Simulation summary

- CsYMnBr6(11-20) [P312, no. 149], 14.0 Å thick film: HISS ionisation energy 7.9 eV
- thallium(I) chloride (TlCl) [Fm-3m, no. 225], (110)-oriented surface, 11.2 Å thick film: HSE06 ionisation energy 5.9 eV